{"compound": "Co4PdNi", "space_group": "P-6m2", "system": "(11-20) surface, 3.8 Å film", "method": "HSE06 hybrid DFT", "net magnetization [μB per atom]": 1.55}
{"compound": "rhombohedral ScLiNa2Cl6", "space_group": "#146", "system": "Cd_Na (site 2 of 2), 1-in-6 replacement", "method": "PBEsol+SOC", "total spin moment per cell [μB]": 1.002, "maximum atom-resolved spin moment [μB]": 0.326, "magnitude of the largest atomic orbital magnetic moment [μB]": 0.002}
{"compound": "monoclinic In2CuPd8 (100)", "space_group": "#12", "system": "slab thickness = 6.7 Å", "method": "r²SCAN+SOC", "electronic density of states near the Fermi level (within about 0.2 eV) [states/eV per atom]": 0.639}
{"compound": "trigonal V2FeAg2RbO8", "space_group": "#147", "system": "Fe_i^0, 42-atom simulation cell, with respect to the elemental phases", "method": "DFT (PBEsol)", "remark": "not the ground state", "energy of formation [eV]": 1.48}